Computed values

Cs2MnFeS4 in Imm2, -2% biaxial strain in the (001) plane; PBE (remark: not the ground state); largest Fe–ligand distance in the first coordination shell 2.215 Å; ε⊥ (normal to the (001) plane) 0.482 %
Fe3Ni3Si2 in Pmmm, +2% biaxial strain in the (100) plane; PBE; largest Fe–ligand distance in the first coordination shell 2.613 Å; ε⊥ (normal to the (100) plane) -3.192 %
oP10-FeB4, pressure: 5 GPa; PBEsol; largest Fe–ligand distance in the first coordination shell 2.218 Å; volumetric change -1.695 %
monoclinic Fe3Ni3C2 in C2, -1.5% [001] uniaxial strain; PBEsol; largest Fe–ligand distance in the first coordination shell 1.885 Å; average transverse strain 0.529 %
monoclinic VFeP2S6 in C2, pressure: 1 GPa; rVV10; largest Fe–ligand distance in the first coordination shell 2.675 Å; volumetric change -2.702 %
orthorhombic FeCoB in Amm2; PBE; largest Fe–ligand distance in the first coordination shell 2.706 Å
orthorhombic Mn2Fe3 in Fmmm, (001) in-plane biaxial strain of -2.4%; PBEsol; largest Fe–ligand distance in the first coordination shell 2.429 Å; ε⊥ (normal to the (001) plane) 1.672 %
orthorhombic FeCo7 in Fmmm, (010) in-plane biaxial strain of -1%; PBE; largest Fe–ligand distance in the first coordination shell 2.508 Å; ε⊥ (normal to the (010) plane) 1.244 %
orthorhombic Fe3C in Pnma, (100) in-plane biaxial strain of -0.75%; PBEsol; largest Fe–ligand distance in the first coordination shell 1.972 Å
orthorhombic Fe3Co4Ni5 in Pmm2; PBEsol; largest Fe–ligand distance in the first coordination shell 2.477 Å
orthorhombic CoFe in Amm2; PBE; largest Fe–ligand distance in the first coordination shell 2.483 Å
MnFeNiO4 in Imma, at 2.5 GPa; PBEsol; largest Fe–ligand distance in the first coordination shell 1.890 Å; volumetric change -1.253 %
Fe2CoCu in P2/m, +3.6% biaxial strain in the (001) plane; PBE; largest Fe–ligand distance in the first coordination shell 2.636 Å; ε⊥ (normal to the (001) plane) -2.149 %
Fe7NiB4 in Amm2, at 5 GPa; PBE; largest Fe–ligand distance in the first coordination shell 2.682 Å; volumetric change -2.075 %
Fe3Ni4 in C2/m, -1% biaxial strain in the (100) plane; PBE; largest Fe–ligand distance in the first coordination shell 2.619 Å; ε⊥ (normal to the (100) plane) 0.994 %
FeNi7 in Cmmm, +1.2% uniaxial strain along [001]; PBEsol; largest Fe–ligand distance in the first coordination shell 2.487 Å; average transverse strain -0.349 %